r²SCAN+rVV10 predicts that a polar o-phase (Pca21) HfO₂ (011) film with 8 layers of metal ions and vacuum on both sides (bulk P ∥ c, 1×2 cell, 1 × [OH⁻(ads) on the +P face, H⁺(ads) on the −P face] per 74 Å² cell) (remark: not checked against measurements) has a mean cation Bader charge in cation layer 1 (counted from the polarization's positive face) of 2.59 e, a mean cation Bader charge in cation layer 2 (counted from the polarization's positive face) of 2.65 e, a mean cation Bader charge in cation layer 3 (counted from the polarization's positive face) of 2.65 e, a mean cation Bader charge in cation layer 4 (counted from the polarization's positive face) of 2.66 e, a mean cation Bader charge in cation layer 5 (counted from the polarization's positive face) of 2.66 e and a mean cation Bader charge in cation layer 6 (counted from the polarization's positive face) of 2.66 e.
r²SCAN+rVV10 predicts that a freestanding (010)-oriented monoclinic Hf₀.₅Zr₀.₅O₂ (P21/c) thin film with a thickness of 6 cation layers (cations ordered in alternating Hf and Zr planes, 1 H₂O per surface, in-plane cell area 27 Å²) (remark: not checked against measurements; sensitive to the arrangement of H) has a mean cation Bader charge in cation layer 1 (counted from the face with the higher vacuum level) of 2.64 e, a mean cation Bader charge in cation layer 2 (counted from the face with the higher vacuum level) of 2.66 e, a mean cation Bader charge in cation layer 3 (counted from the face with the higher vacuum level) of 2.66 e, a mean cation Bader charge in cation layer 4 (counted from the face with the higher vacuum level) of 2.66 e, a mean cation Bader charge in cation layer 5 (counted from the face with the higher vacuum level) of 2.66 e and a mean cation Bader charge in cation layer 6 (counted from the face with the higher vacuum level) of 2.65 e.
r²SCAN+rVV10 predicts that a free-standing (100) film of 8 cation layers cut from rock salt (Fm-3m) MgO (2×2 cell, with 4 HF taken up on each face per 35 Å² cell) (remark: not checked against measurements; it may have no barrier to the lower form; sensitive to the arrangement of H; only metastable) has a mean cation Bader charge in cation layer 1 (counted from the face with the higher vacuum level) of 1.69 e, a mean cation Bader charge in cation layer 2 (counted from the face with the higher vacuum level) of 1.67 e, a mean cation Bader charge in cation layer 3 (counted from the face with the higher vacuum level) of 1.67 e, a mean cation Bader charge in cation layer 4 (counted from the face with the higher vacuum level) of 1.67 e, a mean cation Bader charge in cation layer 5 (counted from the face with the higher vacuum level) of 1.67 e and a mean cation Bader charge in cation layer 6 (counted from the face with the higher vacuum level) of 1.67 e.
r²SCAN+rVV10 predicts that a free-standing (001) slab of antipolar orthorhombic (Pbca) ZrO₂ with 6 cation layers (hkl in the 10.1 × 5.3 × 5.1 Å cell setting, 5 H₂O/53 Å² adsorbed on each face) (remark: not checked against measurements; some molecules are loosely bound and turn easily; sensitive to the arrangement of H) has a mean cation Bader charge in cation layer 1 (counted from the face with the higher vacuum level) of 2.70 e, a mean cation Bader charge in cation layer 2 (counted from the face with the higher vacuum level) of 2.68 e, a mean cation Bader charge in cation layer 3 (counted from the face with the higher vacuum level) of 2.68 e, a mean cation Bader charge in cation layer 4 (counted from the face with the higher vacuum level) of 2.68 e, a mean cation Bader charge in cation layer 5 (counted from the face with the higher vacuum level) of 2.68 e and a mean cation Bader charge in cation layer 6 (counted from the face with the higher vacuum level) of 2.69 e.